First-principles data

HSE06 gives Na6O(SO4)S (F-43m) a theoretical VBM–CBM gap of 2.96 eV.

r²SCAN+rVV10 gives MgMnInTe3 (P3m1) a theoretical VBM–CBM gap of 0.85 eV.

r²SCAN+U gives Ca2 O6 Sn1 V1 (P2₁/c) a theoretical VBM–CBM gap of 1.18 eV.

GGA-PBE predicts that Cu2 Li5 O8 (Pm) has a theoretical VBM–CBM gap of 0.00 eV.

r²SCAN+rVV10 gives MoCl4 (Cmmm) a theoretical VBM–CBM gap of 0.00 eV.

r²SCAN predicts that Na4LiAlSe4 (I-4) has a theoretical VBM–CBM gap of 2.57 eV.

HSE06 gives Ga1 Nb1 O4 (C2/m) a theoretical VBM–CBM gap of 5.12 eV.

r²SCAN predicts that Cd1 F4 V1 (P2/c) has a theoretical VBM–CBM gap of 0.10 eV.

r²SCAN+rVV10 gives Ag2 Cd4 Pt1 Rh1 (P4/mmm) a theoretical VBM–CBM gap of 0.00 eV.

r²SCAN+rVV10 predicts that NiCr2S2Cl4 (P-1) has a theoretical VBM–CBM gap of 1.43 eV.

GGA-PBE predicts that La2CuAlO5 (P-6m2) has a theoretical VBM–CBM gap of 2.39 eV.

HSE06 gives Mg1 O4 S1 (I4̄) a theoretical VBM–CBM gap of 7.48 eV.

DD-r²SCANH gives Mg(ClO₄)₂·4H₂O (C2/m) a theoretical VBM–CBM gap of 10.81 eV.

GGA-PBE gives Cs2 Hg1 I4 (P2₁) a theoretical VBM–CBM gap of 2.18 eV.

HSE06 gives NaAg4S2I (Cm) a theoretical VBM–CBM gap of 1.48 eV.

HSEsol gives glaserite-type Rb₃Lu(PO₄)₂ a theoretical VBM–CBM gap of 6.56 eV.

r²SCANh gives Cd2 Lu1 O6 Ta1 (R3) a theoretical VBM–CBM gap of 3.78 eV.

HSE06 gives Bi1 S4 Se2 Y3 (P2₁/m) a theoretical VBM–CBM gap of 2.53 eV.

DD-r²SCANH gives H4 O20 Si9 (I4̄) a theoretical VBM–CBM gap of 10.78 eV.

HSE06 gives Cu2 Na3 O6 Sb1 (C2/m) a theoretical VBM–CBM gap of 3.89 eV.

HSE06 predicts that F7 In1 Th1 (C2) has a theoretical VBM–CBM gap of 7.05 eV.

r²SCAN gives D03 YMg3 (Fm-3m) a theoretical VBM–CBM gap of 0.00 eV.

r²SCAN+rVV10 gives P2 S6 V1 (Fdd2) a theoretical VBM–CBM gap of 0.09 eV.

r²SCAN+U gives gillespite-type SrCrSi₄O₁₀ a theoretical VBM–CBM gap of 3.23 eV.

HSE06 predicts that NaCaF3 (P63/mmc) has a theoretical VBM–CBM gap of 7.06 eV.

r²SCAN predicts that VCoRh (I4mm) has a theoretical VBM–CBM gap of 0.00 eV.

r²SCAN gives H1 Mn2 O4 (Pmc2₁) a theoretical VBM–CBM gap of 1.29 eV.

GGA-PBE gives Cu1 In2 Mg2 Pt1 (F222) a theoretical VBM–CBM gap of 0.00 eV.

HSE06 predicts that AgAuF4 (I4/mcm) has a theoretical VBM–CBM gap of 2.45 eV.

r²SCAN predicts that Ba1 Pb5 Pd3 (P6/mmm) has a theoretical VBM–CBM gap of 0.00 eV.

HSEsol gives K2MgAs2 (P-421m) a theoretical VBM–CBM gap of 1.60 eV.

GGA-PBEsol gives Mo2 Na1 O4 (P2₁/m) a theoretical VBM–CBM gap of 0.26 eV.